First-principles data

r²SCAN+rVV10 run on phosphosilicate glass (PSG) with P:Si = 1:8 (Si32P4O74 model), reaction P-O + NH3 → P-NH2 + H-O of one molecule with one P-O bond, at the saddle point, for one site chosen for a low-lying TS (bond length 1.59 Å, attacked P neighbors: 4 O, leaving O neighbors: 2 P, P–O–P angle: 132°) (remark: the glass is a bond-switching model; the highest of 2 saddles; a higher saddle may lie on the way) finished: Bader charge on P at the site of attack = 3.62 e, atoms-in-molecules (AIM) net charge of the leaving oxygen = -1.47 e, Bader effective charge of the N atom originating from the molecule = -1.41 e, partial charge (Bader) on the transferred H = 0.52 e